Calculated properties

formula, symmetry, case, functional, remark, result
Ta₄BTe₈, Pbam, -, r²SCAN+rVV10, -, "rms displacement at 298 K (Ta, a) 0.078 Å; rms displacement at 298 K (Ta, b) 0.069 Å; rms displacement at 298 K (Ta, c) 0.075 Å; rms displacement at 298 K (B, a) 0.084 Å; rms displacement at 298 K (B, b) 0.076 Å; rms displacement at 298 K (B, c) 0.075 Å"
OsGe₂, C2/m, holes, r²SCAN + spin-orbit coupling, "The undoped crystal's own electrons and holes change the coefficient by 10 μV/K or more up to 10²⁰ per cm³ at 300 K, up to 10²⁰ at 600 K and up to 10²¹ at 900 K, and the second set's often at heavier doping and lower temperature too. Those values hang on the overlap, and on giving electrons and holes the same relaxation time. HSE06 gives these bands a gap of 0.22 eV", Seebeck coefficient at 600 K (doping 1e+18 per cm³) 46 μV/K; Seebeck coefficient at 600 K (doping 1e+19 per cm³) 49 μV/K; Seebeck coefficient at 600 K (doping 1e+20 per cm³) 74 μV/K; Seebeck coefficient at 600 K (doping 1e+21 per cm³) 83 μV/K
BeSnP₂, I4̄2d, temp. 300 K, r2SCAN, -, lattice thermal conductivity (a) 37 W/(m K); lattice thermal conductivity (b) 37 W/(m K); lattice thermal conductivity (c) 33 W/(m K)
Na5Er4Si4O16F, I-4, -, r2SCAN, -, largest Pockels coefficient 0.33 pm/V; largest n3r 1.66 pm/V; largest n3r over the permittivity along the field 0.13 pm/V
half-Heusler MgNiSb, F-43m, -, r2SCAN, -, superconducting temperature at other mu star (0.10) 0.00 K; superconducting temperature at other mu star (0.16) 0.00 K
Ta4CuGe, I422, -, r2SCAN, -, resistivity rise at 300 K 0.35 % per K; resistivity at 77 K 7.6 μΩ cm; resistivity of 8nm wire along best of three axes at 300 K 33 μΩ cm; current weighted mean free path at 300 K 4.4 nm; Drude lifetime at 300 K 9.3 fs; electronic thermal conductivity by Wiedemann Franz at 300 K 17 W/(m K)
Sb2SeS2, Pnma, -, HSE06 + spin-orbit coupling, -, undoped Seebeck coefficient with scattering by density of states (600 K) 490 μV/K; undoped Seebeck coefficient with scattering by density of states (900 K) 286 μV/K
BiIrSe, P2₁3, -, r²SCAN + spin-orbit coupling, "The undoped crystal's own electrons and holes change the coefficient by 10 μV/K or more up to 10¹⁸ per cm³ at 600 K and up to 10¹⁹ at 900 K, and the second set's often at heavier doping and lower temperature too. Those values hang on the gap, and on giving electrons and holes the same relaxation time. r2SCAN usually makes a gap too narrow. HSE06 gives these bands a gap of 1.00 eV", undoped Seebeck coefficient (300 K) 98 μV/K; undoped Seebeck coefficient (600 K) 6 μV/K; undoped Seebeck coefficient (900 K) -20 μV/K
GdRuO₄, C2/c, -, r2SCAN, -, rms displacement along one axis at 0 K (Gd) 0.031 Å; rms displacement along one axis at 0 K (Ru) 0.030 Å; rms displacement along one axis at 0 K (O) 0.055 Å
Ca₂RhTiO₆, P2₁/c, -, r2SCAN, -, rms displacement along one axis at 0 K (Ca) 0.049 Å; rms displacement along one axis at 0 K (Rh) 0.028 Å; rms displacement along one axis at 0 K (Ti) 0.040 Å; rms displacement along one axis at 0 K (O) 0.056 Å
Bi₄Te₅S, Cm, temp. 300 K, r²SCAN+rVV10, -, median free path (heat carriers) 28 nm; median speed (heat carriers) 1.3 km/s; median lifetime (heat carriers) 20 ps
Ag₂CdO₄, I4₁/amd, -, r²SCAN + spin-orbit coupling, "The undoped crystal's own electrons and holes change the coefficient by 10 μV/K or more up to 10¹⁸ per cm³ at 600 K and up to 10²⁰ at 900 K, and the second set's often at heavier doping and lower temperature too. Those values, of which some even have their sign reversed, hang on the gap, and on giving electrons and holes the same relaxation time. r2SCAN usually makes a gap too narrow. HSE06 gives these bands a gap of 1.99 eV", "undoped conductivity over relaxation time (a, 600 K) 0.010 ×10¹⁸ per Ω m s; undoped conductivity over relaxation time (a, 900 K) 0.25 ×10¹⁸ per Ω m s; undoped conductivity over relaxation time (c, 600 K) 0.0054 ×10¹⁸ per Ω m s; undoped conductivity over relaxation time (c, 900 K) 0.12 ×10¹⁸ per Ω m s"